First-principles data

the PdScMg₂ (110) surface in F4̄3m (7.1 Å thick layer) was studied in v2-sregTM, where its E_vac − EF equals 3.8 eV. the ordered MoP₁.₅As₀.₅ (010) surface in Cm (4.7 Å thick layer) was studied in BEEF-vdW, where its E_vac − EF equals 4.6 eV. Within r2SCAN+SOC, the Ag₈Sc (110) surface in I4/mmm (12.2 Å thick layer) is found to have an E_vac − EF of 4.1 eV. Within GGA-PBEsol, the Au₂Ba₈P (001) surface in C2/m (14.8 Å thick layer) is found to have an E_vac − EF of 2.5 eV.